1. pristine nickel (111) substrate, surface Ni atom (bonded to 9 Ni, and to N of the adsorbate; 0.1 Å above the adsorbate-free surface's top heavy atom; one of 2 alike) beside the adsorbed product of the step N2H4 → NHNH2* + H* (N2H4 dissociates at a bond to H), surface coverage 1.20 nm⁻²: PBEsol ΔSCF on r2SCAN+rVV10 geometries (remark: the product may have lower forms; about the mean of a spin-split line) Ni 2p3/2 CLS relative to the substrate component -0.03 eV